Simulation summary

formula, symmetry, method, E_f [eV per atom], experiment
Ba₄CoO₁₂Ta₃, Im-3m, r2SCAN, -3.07, -
Ti3AlGeSi4, Cmcm, r2SCAN, -0.54, -
As₂Se₃Y₄, C2/m, r2SCAN, -1.96, -
cotunnite-type CaF₂, -, r2SCAN+rVV10, -4.26, "CaF2 (Fm-3m): formation enthalpy -1220 kJ/mol, or -4.215 eV/atom (298 K)"